First-principles data

gruzdevite (Cu6Hg3S12Sb4) was studied in harmonic phonons in HSE06 (as a correction to r2SCAN's), where its lowest zone-center optical phonon frequency (HSE06, imaginary shown as negative) equals 38 cm⁻¹, its first moment of the normalized HSE06 phonon DOS equals 172 cm⁻¹, its upper limit of the phonon spectrum calculated with HSE06 equals 358 cm⁻¹, its ZPE (HSE06) equals 32.0 meV atom⁻¹, its one-dimensional root-mean-square displacement of copper at 0 K (HSE06) equals 0.0562 Å and its Cu phonon band center from HSE06 equals 104 cm⁻¹.